Simulation summary

- amorphous InGaZnO4, O atom (bonded to 2 In, 1 Ga and 1 Zn; 3.25 Å from the defect) at interstitial H (charge +1; as a hydroxyl; nearest metals Zn at 2.2 Å, Zn at 2.4 Å, Zn at 2.7 Å, In at 2.7 Å and In at 2.9 Å): DFT-r2SCAN (remark: such values missed their lab check; a learned potential made the glass) quadrupole coupling C_Q of ¹⁷O -2.69 MHz, field-gradient asymmetry η 0.52
- Mg-Zr co-doped wurtzite AlN with 8.33% Mg and 8.33% Zr on the cation sites, (0001) layer biaxially strained by +2%, one Al40Mg4Zr4N48 quasirandom cell, no configurational averaging: DFT-r2SCAN (remark: not checked against measurements) lattice constant a 3.242 Å, lattice constant c 4.932 Å
- m-HfO2, interstitial Ni atom, charge +1, spin 1/2, about Ci symmetry, nucleus: O with 1 Ni at 1.98 Å and 3 Hf at 2.09 to 2.17 Å, 1.98 Å from the atom with the most spin, mean of 2 alike: DFT-HSE06 net p spin on the atom (in its PAW sphere) 0.026 electrons
- S substituting for Si at the Σ3 (112)[1-10] symmetric tilt boundary in fluorite CoSi2, solute on the Si site 2.2 Å away from the interface plane, boundary area of 1.04 nm² per solute atom: DFT-r2SCAN (remark: not checked against measurements) segregation energy from a substitutional site in bulk CoSi2 (negative if bound) 0.03 eV
- cleavage of iodine from surface-bound SiCl2I, with SiCl2 and I both staying adsorbed, on Mo3Si(110) terminated by silicon: harmonic transition-state theory on rev-vdW-DF2 (remark: this method missed its lab check on barriers) log10 of the forward rate constant in s⁻¹ (200 °C) 11.7, log10 of the forward rate constant in s⁻¹ (300 °C) 11.9, log10 of the forward rate constant in s⁻¹ (400 °C) 12.0, log10 of the backward rate constant in s⁻¹ (300 °C, per site at unit coverages) 11.8
- (001) face of silicon (2×1 structure, rest of the surface covered with H), band of the Si-H stretch of SiH2 bonded to C and Cl (2 modes per cell) at the reacting site after the step SiH2Cl2(g) → SiH2Cl* + Cl* (at the two atoms of one dimer (bare Si and bare C)), simulation cell of 2.4 nm²: rev-vdW-DF2 (remark: the product may have lower forms) harmonic wavenumber (intensity-weighted mean) 2105 cm-1
- α-cristobalite SiO2(101) surface with 4.9 single silanol groups per nm², surface O atom (bonded to H and Si, and to Ru of the adsorbate; level with the adsorbate-free surface's top heavy atom) beside the adsorbed product of the step O-H* + RuCp2 → O-Ru(C5H5)* + CpH, surface coverage 0.61 nm⁻²: r2SCAN on r2SCAN+rVV10 geometries (remark: the product may have lower forms) Bader charge of O (ground state) -1.42 e, Bader charge of O (with the core hole, counting its charge) -0.89 e
- Cu2O(100) with bridging OH at an areal density of 5.6/nm², standing in for copper's native oxide, reaction O-H* + HfCp2Cl2 → O-Hf(C5H5)Cl2* + CpH (HfCp2Cl2 = dichlorobis(cyclopentadienyl)hafnium), supercell area of 1.43 nm²: optB88-vdW//r2SCAN+rVV10 (remark: not checked against measurements) reaction energy (from the separated reactants to the adsorbed products) -0.76 eV, reaction energy (from the separated reactants to the separated products) -0.82 eV, reaction energy (from the separated reactants to the separated products, with the surface annealed) -1.04 eV
- TiCl2 (R3m): RPBE//rev-vdW-DF2 (remark: not checked against measurements) harmonic enthalpy of formation at 298 K (from solid Ti and Cl2 gas at 1 bar) -1.376 eV/atom
- SiO2/4H-SiC (polar faces, model 2), C atom (bonded to 4 Si at 1.81 to 1.99 Å; 1.8 Å from the defect's centre; 1.2 Å into the 4H-SiC from the interface at the Si face (0001) of 4H-SiC) at a Si dangling bond (backed by three C) (charge +1; 1.1 Å into the 4H-SiC from the interface at the Si face (0001) of 4H-SiC) in a stack: r2SCAN ΔSCF on HSE06 geometries (remark: atoms' shifts narrowly missed their lab check; one small model of the interface) core-level C 1s binding-energy shift (relative to the mean line inside the 4H-SiC without the defect) 1.17 eV
- MoO(C6H6) adsorbed on Mo(111): rev-vdW-DF2 shortest bond from adsorbate Mo to surface Mo 2.60 Å, shortest bond from adsorbate C to surface Mo 2.22 Å, shortest bond from adsorbate H to surface Mo 2.08 Å, shortest bond from adsorbate O to surface Mo 1.89 Å, longest Mo-C bond length within the adsorbate 2.48 Å, longest C-C bond length within the adsorbate 1.46 Å
- vacuum-separated ZrO2 (201) slab containing 3 cation planes and constructed from the antipolar orthorhombic structure (space group Pbca), indexed with a = 10.1 Å, b = 5.3 Å, c = 5.1 Å, no adsorbates: r2SCAN+rVV10 (remark: not checked against measurements; the film left that phase as it relaxed, and what it became depends on the search) mean bond length in cation layer 1 (counted from the surface, mean of both faces) 2.075 Å, mean bond length in cation layer 2 (counted from the surface, mean of both faces) 2.145 Å
- gaseous WF3⁻, triplet, anion of: tungsten trifluoride: B2GP-PLYP-D3(BJ)//ωB97X-D3(BJ) (remark: the singlet is spin-contaminated, so the true gap is probably about twice this) electronic energy of the singlet relative to the triplet 0.39 eV
- amorphous In-Ga oxide (In:Ga = 1:1), O atom (bonded to 4 In at 2.07 to 2.36 Å), defect-free, quenched sample 4: DFT-r2SCAN (remark: such values missed their lab check; a learned potential made the glass) quadrupole coupling C_Q of ¹⁷O -3.30 MHz, field-gradient asymmetry η 0.33
- gas-phase reaction SnCl2(C2H4) → SnCl2 + C2H4: r2SCAN-D4//PBE0-D3(BJ) (remark: not checked against measurements; a ligand is only loosely held) bond dissociation enthalpy at 298 K 33.8 kJ/mol
- amorphous hydrogenated carbon (a-C:H) containing 36 at.% hydrogen (C96H54 model), one Cl2 molecule, site of lowest insertion energy in one supercell, nearest atom of the unperturbed glass 2.29 Å from its center, tightest contact Cl–H 2.06 Å: PBE0-D3(BJ) on r2SCAN+rVV10 geometries (remark: not checked against measurements; the glass is a bond-switching model; for the intact gas, which may also react with the glass) solution energy (from the free gas, negative if bound) 0.78 eV
- a-In-Zn-O (cation ratio In:Zn = 1:1), O atom (neighbours Zn at 1.97 Å (which has 4 O), In at 2.12 Å (6 O), In at 2.16 Å (6 O), Zn at 2.22 Å (5 O)), quenched, defect-free, sample ID 2, 1 eV broadening applied, energy calibrant: measured ZnO peak: r2SCAN with half a core hole (remark: not checked against measurements; a learned potential made the glass) peak cross-section of the O K-edge absorption (1st of 3 peaks) 1.35 Mb, peak cross-section of the O K-edge absorption (2nd of 3 peaks) 0.92 Mb, peak cross-section of the O K-edge absorption (3rd of 3 peaks) 0.41 Mb
- corundum (Al2O3), interstitial C atom, total magnetic moment 0 μB for q = +4 and 1 μB for q = +3, metastable configuration at q = +4: DFT-HSE06 (remark: the same atoms are lower as another defect; an unsure charge correction; such barriers missed their lab check, and real ones can be far lower) classical capture barrier from the configuration-coordinate curves (hole capture at charge +3) 0.00 eV, Marcus capture barrier (hole capture at charge +3) 0.01 eV
- gas-phase reaction Si(NMe2)3(OiPr) → SiH(NMe2)3 + Me2CO: ωB97M-V//PBE0-D3(BJ) (remark: not checked against measurements) activation enthalpy at 298 K (one step) 287.4 kJ/mol, Gibbs energy of activation at 298 K and 1 bar (one step) 291 kJ/mol, Gibbs energy of activation at 500 K and 1 bar (one step) 292 kJ/mol, Gibbs energy of activation at 700 K and 1 bar (one step) 293 kJ/mol
- amorphous SiO2 film with TaN(001) top and bottom electrodes and 4.0 × 10¹⁴ cm⁻² of extra oxygen, O atom (bonded to 1 Si at 1.65 Å and 1 Ta at 1.92 Å with an angle of 156°; 2.2 Å into the amorphous SiO2 from the electrode's outer plane) in a stack: PBEsol ΔSCF on r2SCAN geometries (remark: atoms' shifts narrowly missed their lab check; one small model of the interface; the shift's zero is unsure by a few tenths of an eV) core-level O 1s binding-energy shift (relative to the mean line 3 to 5.5 Å from the metal in the amorphous SiO2) -1.29 eV, initial-state part of the O 1s shift (relative to the mean line 3 to 5.5 Å from the metal in the amorphous SiO2) 0.17 eV, final-state (screening) part of the O 1s shift (relative to the mean line 3 to 5.5 Å from the metal in the amorphous SiO2) -1.46 eV
- the reaction SiBr* + H* → HBr* + Si* on Si/Ti-terminated C54-TiSi2(131) (axes a < b < c): rev-vdW-DF2 (remark: not checked against measurements) reaction energy (each species adsorbed separately) 0.72 eV
- intermetallic Hf2Ga3 (Fdd2), r2SCAN-optimized geometry with lattice parameters c < a < b: r2SCAN + spin-orbit coupling ballistic conductance per area (across the (111) plane) 0.449 ×10¹⁵ S/m²
- intermetallic Al3Zr (I4/mmm), Zr randomly substituted for Al, D0_23 structure, 2.9 defects per 100 lattice sites, i.e. 4% of the Al sublattice: DFT-PBEsol root-mean-square displacement of the atoms from their lattice sites 0.06 Å, largest principal strain against the perfect crystal at equal volume (in any cell, uncertain by up to 2 points) 0.8 %
- MoI4 adsorbed on Si-terminated t-MoSi2(112): RPBE//rev-vdW-DF2 (remark: the same calculation in rev-vdW-DF2 missed its lab check; some starts fell apart, so it may be short-lived) adsorption energy (negative if bound) -1.66 eV, formation energy (against Mo(s), HI(g) and H2(g)) -2.79 eV
- dissociation of adsorbed AlH(CH3)I into adsorbed AlHI and CH3 on the Al-terminated Al3Ti(110) surface: harmonic transition-state theory on rev-vdW-DF2 (remark: this method missed its lab check on barriers) log10 of the forward rate constant in s⁻¹ (200 °C) 7.7, log10 of the forward rate constant in s⁻¹ (300 °C) 8.4, log10 of the forward rate constant in s⁻¹ (400 °C) 9.0, log10 of the backward rate constant in s⁻¹ (300 °C, per site at unit coverages) 12.0, log10 of the reaction probability per collision from the gas (300 °C) 0.0
- pair of neutral Co and Nb atoms in vacuum, lowest-energy state found, zero impact parameter, as a function of c.m. collision energy: scalar-relativistic r2SCAN (remark: not checked against measurements; r2SCAN's free Co atom has a configuration that isn't the lowest in CCSD(T)) distance of closest approach (at 1 eV) 1.573 Å, distance of closest approach (at 3 eV) 1.508 Å, distance of closest approach (at 10 eV) 1.378 Å, distance of closest approach (at 30 eV) 1.213 Å, distance of closest approach (at 100 eV) 0.996 Å
- cation–anion co-doped tetragonal ZrO2 (P42/nmc) with Y on 6.25% of cation sites and F on 3.12% of anion sites, no applied stress, one SQS realization with cell contents Zr30Y2O62F2: DFT-PBEsol (remark: the same calculation in r2SCAN+rVV10 missed its lab check) energy relative to the polar Pca21 phase 25.6 meV per formula unit
- In-Ga-Zn oxide (amorphous, 2:2:1 metal atomic ratio), Zn atom (bonded to 4 O at 1.91 to 2.09 Å), no defects, quench #3: r2SCAN with semicore states (remark: such values missed their lab check; a learned potential made the glass) quadrupole coupling C_Q of ⁶⁷Zn 29.5 MHz
- H/Ge(110) (H-capped everywhere but the reacting site), band of the antisymmetric stretch of H bonded to Ge and Si (one mode per cell) at the reacting site after the step SiH3* → SiH* + H2(g) (at two bonded surface atoms (Ge-SiH3 and Ge-H)), simulation cell of 1.4 nm²: DFT-PBEsol (remark: not checked against measurements; the product may have lower forms) infrared intensity (per cell, field normal to the surface) 18 km/mol
- O_i near the a-HfO2/a-In3GaZn2O8 interface, 1.8 Å into the amorphous In3GaZn2O8 from interface 1, bonded to 1 Hf + 1 In + 1 O at charge +2, bonded to 2 Hf + 1 Zn at charge -2: DFT-HSE06 (remark: one site in one model; its depth differs with its charge) net spin moment (charge state +1) 1 μB, length of the O atom's shortest bond, to O (charge state +1) 1.309 Å, intrinsic atomic orbital (IAO) charge of the O atom (charge state +1) -0.21 e, largest Hirshfeld spin of one atom, on O (charge state +1) 0.49 μB
- electron-impact cracking of SiCl(NH2)2 gas to Si(NH2)2⁺ + Cl + 2e⁻: CCSD(T)//ωB97X-D3(BJ) (remark: not checked against measurements) thermochemical threshold energy at 0 K 10.96 eV
- tantalum carbide Ta2C (P-3m1), Ag-on-C substitution: PBEsol on r2SCAN geometries (remark: not checked against measurements) solution energy (against bulk Ag and diamond) 8.80 eV